compound  space group  method  result
silicon pyrophosphate (SiP2O7)  P21/c, #14  DFT (r2SCAN)  single-axis rms displacement u_rms (Si, 298 K) 0.054 angstrom; single-axis rms displacement u_rms (P, 298 K) 0.050 angstrom; single-axis rms displacement u_rms (O, 298 K) 0.070 angstrom
W2C  Pbcn  DFT (r2SCAN)  single-axis rms displacement u_rms (W, 298 K) 0.052 angstrom; single-axis rms displacement u_rms (C, 298 K) 0.059 angstrom
CaSF  Cmce  DFT (r2SCAN)  single-axis rms displacement u_rms (Ca, 298 K) 0.091 angstrom; single-axis rms displacement u_rms (S, 298 K) 0.096 angstrom; single-axis rms displacement u_rms (F, 298 K) 0.103 angstrom
CaZnOS  Cmc21  DFT (r2SCAN)  single-axis rms displacement u_rms (Ca, 298 K) 0.091 angstrom; single-axis rms displacement u_rms (Zn, 298 K) 0.093 angstrom; single-axis rms displacement u_rms (O, 298 K) 0.089 angstrom; single-axis rms displacement u_rms (S, 298 K) 0.088 angstrom
MnP-type palladium monogermanide  -  DFT (r2SCAN)  single-axis rms displacement u_rms (Pd, 298 K) 0.080 angstrom; single-axis rms displacement u_rms (Ge, 298 K) 0.079 angstrom
Na3NpO4  Fmmm, #69  DFT (r2SCAN)  single-axis rms displacement u_rms (Na, 298 K) 0.138 angstrom; single-axis rms displacement u_rms (Np, 298 K) 0.067 angstrom; single-axis rms displacement u_rms (O, 298 K) 0.091 angstrom
CaCuN  P42/mmc, #131  DFT (r2SCAN)  single-axis rms displacement u_rms (Ca, 298 K) 0.081 angstrom; single-axis rms displacement u_rms (Cu, 298 K) 0.092 angstrom; single-axis rms displacement u_rms (N, 298 K) 0.090 angstrom
FePd5  P-62m, #189  DFT (r2SCAN)  single-axis rms displacement u_rms (Fe, 298 K) 0.090 angstrom; single-axis rms displacement u_rms (Pd, 298 K) 0.076 angstrom
AgZn2AlS4  I-42m, #121  DFT (r2SCAN)  single-axis rms displacement u_rms (Ag, 298 K) 0.143 angstrom; single-axis rms displacement u_rms (Zn, 298 K) 0.110 angstrom; single-axis rms displacement u_rms (Al, 298 K) 0.092 angstrom; single-axis rms displacement u_rms (S, 298 K) 0.097 angstrom
TlPt2S3  P-3m1, #164  DFT (r2SCAN)  single-axis rms displacement u_rms (Tl, 298 K) 0.150 angstrom; single-axis rms displacement u_rms (Pt, 298 K) 0.099 angstrom; single-axis rms displacement u_rms (S, 298 K) 0.107 angstrom
MgP  P42/mnm, #136  DFT (r2SCAN)  single-axis rms displacement u_rms (Mg, 298 K) 0.103 angstrom; single-axis rms displacement u_rms (P, 298 K) 0.097 angstrom
Na2BaMg(PO4)2  P-3, #147  DFT (r2SCAN)  single-axis rms displacement u_rms (Na, 298 K) 0.123 angstrom; single-axis rms displacement u_rms (Ba, 298 K) 0.094 angstrom; single-axis rms displacement u_rms (Mg, 298 K) 0.076 angstrom; single-axis rms displacement u_rms (P, 298 K) 0.069 angstrom; single-axis rms displacement u_rms (O, 298 K) 0.100 angstrom
Li3VO4  Pnma  DFT (r2SCAN)  single-axis rms displacement u_rms (Li, 298 K) 0.113 angstrom; single-axis rms displacement u_rms (V, 298 K) 0.076 angstrom; single-axis rms displacement u_rms (O, 298 K) 0.096 angstrom
Gd5Lu3O12  I212121  DFT (r2SCAN)  single-axis rms displacement u_rms (Gd, 298 K) 0.063 angstrom; single-axis rms displacement u_rms (Lu, 298 K) 0.064 angstrom; single-axis rms displacement u_rms (O, 298 K) 0.076 angstrom
CaAg2O4  I41/a  DFT (r2SCAN)  single-axis rms displacement u_rms (Ag, 298 K) 0.068 angstrom; single-axis rms displacement u_rms (Ca, 298 K) 0.084 angstrom; single-axis rms displacement u_rms (O, 298 K) 0.084 angstrom
Ca2AuAs  Fm-3m, #225  DFT (r2SCAN)  single-axis rms displacement u_rms (Ca, 298 K) 0.110 angstrom; single-axis rms displacement u_rms (Au, 298 K) 0.145 angstrom; single-axis rms displacement u_rms (As, 298 K) 0.103 angstrom
Ca5Ga6O14  Cmc21, #36  DFT (r2SCAN)  single-axis rms displacement u_rms (Ca, 298 K) 0.094 angstrom; single-axis rms displacement u_rms (Ga, 298 K) 0.075 angstrom; single-axis rms displacement u_rms (O, 298 K) 0.096 angstrom
MgSnN2  I-42d  DFT (r2SCAN)  single-axis rms displacement u_rms (Mg, 298 K) 0.074 angstrom; single-axis rms displacement u_rms (Sn, 298 K) 0.064 angstrom; single-axis rms displacement u_rms (N, 298 K) 0.073 angstrom
Co6GaAl5  Cmmm, #65  DFT (r2SCAN)  single-axis rms displacement u_rms (Co, 298 K) 0.058 angstrom; single-axis rms displacement u_rms (Ga, 298 K) 0.060 angstrom; single-axis rms displacement u_rms (Al, 298 K) 0.062 angstrom
Ca4As2S  I-42d  DFT (r2SCAN)  single-axis rms displacement u_rms (Ca, 298 K) 0.105 angstrom; single-axis rms displacement u_rms (As, 298 K) 0.093 angstrom; single-axis rms displacement u_rms (S, 298 K) 0.117 angstrom
Sr3ZnPdO6  R-3c, #167  DFT (r2SCAN)  single-axis rms displacement u_rms (Sr, 298 K) 0.076 angstrom; single-axis rms displacement u_rms (Zn, 298 K) 0.087 angstrom; single-axis rms displacement u_rms (Pd, 298 K) 0.057 angstrom; single-axis rms displacement u_rms (O, 298 K) 0.090 angstrom
NiPtF6  P-31c, #163  r2SCAN+U  single-axis rms displacement u_rms (Ni, 298 K) 0.079 angstrom; single-axis rms displacement u_rms (Pt, 298 K) 0.069 angstrom; single-axis rms displacement u_rms (F, 298 K) 0.101 angstrom
scandium oxysulfide (Sc2O2S)  P-3m1, #164  DFT (r2SCAN)  single-axis rms displacement u_rms (Sc, 298 K) 0.065 angstrom; single-axis rms displacement u_rms (O, 298 K) 0.071 angstrom; single-axis rms displacement u_rms (S, 298 K) 0.072 angstrom
CsBaVS4  Pnma, #62  r2SCAN+rVV10  single-axis rms displacement u_rms (Cs, 298 K) 0.158 angstrom; single-axis rms displacement u_rms (Ba, 298 K) 0.127 angstrom; single-axis rms displacement u_rms (V, 298 K) 0.112 angstrom; single-axis rms displacement u_rms (S, 298 K) 0.140 angstrom